DFT results

## 1T-titanium diselenide, (0001)-plane biaxial strain: -2%
LDA results
mean magnitude of the group velocity on the Fermi surface: 4.885 10⁵ m/s
strain energy: 8.234 meV/atom
average in-plane stress (tensile positive): -3.060 GPa

## rhombohedral chromium(III) selenide, (0001) plane strained biaxially by +2.4%, remaining dimensions unchanged
PBE results
avg. NN distance rNN: 2.560 angstrom
smallest first-neighbour distance of chromium: 2.555 angstrom
longest Cr–neighbour distance in the first coordination sphere: 2.586 angstrom

## cubic tetrairon nitride in Pm-3m
PBEsol results
volumetric mass density: 7.782 g/cc
avg. NN distance rNN: 2.003 angstrom
unit cell dimension a: 3.700 angstrom
mean radius of the first coordination shell around the iron site: 2.361 angstrom
experimental value: density 7212 kg/m³ (E2_1 cubic), a = 3.791 Å (ordered fcc)

## Ti5Ga4 in P63/mcm, +3% uniaxial strain along [0001], other dimensions held
optB88-vdW results
density of states within about 0.4 eV of the Fermi energy: 1.127 states/eV per atom